Simulation summary

Within DFT (PBEsol), CoB (Pnma) (+2.4% uniaxial strain along [010], other dimensions held) is found to have a calculated E_gap of 0.0 eV. Experimentally, unstrained CoB (Pnma) has a band gap of 0 eV (a metal, no gap).
Within DFT (PBE), Ag4Br3Cl (Pm-3m) is found to have a mass per unit volume of 6.048 g/cm³, a mean nearest-neighbor separation of 2.895 angstrom, an a of 5.789 angstrom and an average distance from the Ag site to its 6 nearest neighbors of 2.895 angstrom.